Calculations on the (103) face of GaTcTi (space group I4mm) with r²SCAN (remark: may be polar) yield a surface energy of 2.20 J/m2.

With r²SCAN+rVV10, we obtain for the (111) face of Sn2AgEr (space group P4/mmm) a surface energy of 0.92 J/m2.

Calculations on the (001) face of MoAlO3 (space group P21/m) with r²SCAN+U+rVV10 yield a surface energy of 0.75 J/m2.

With r²SCAN, we obtain for the (21-31) face of Sn4Cu8Ca3 (space group P63mc) a surface energy of 1.05 J/m2.

Calculations on the (111) surface of Cu3As (space group Pm-3m) with r²SCAN yield a surface energy of 0.91 J/m2.

With r²SCAN+rVV10, we obtain for the (110) surface of CaHo2Te2Se2 (space group P2/m) a surface energy of 0.62 J/m2.

Calculations on the (110) face of CsCl-type ruthenium monosilicide (space group Pm-3m) with PBEsol yield a surface energy of 1.90 J/m2.

Calculations on the (10-10) face of Pt17GeO36 (space group P-3m1) with r²SCAN+rVV10 yield a surface energy of 2.29 J/m2.

Calculations on the (111) face of Al2MgSc (space group P4/mmm) with r²SCAN+rVV10 yield a surface energy of 1.52 J/m2.

With r²SCAN+rVV10, we obtain for the (111) surface of Ba2AsS3I (space group Pnma) a surface energy of 0.43 J/m2.

Calculations on the (103) surface of BiSc2O2 (space group I4/mmm) with PBEsol yield a surface energy of 0.82 J/m2.

Calculations on the (010) face of In3Pd2Mg (space group Cmcm) with r²SCAN yield a surface energy of 0.99 J/m2.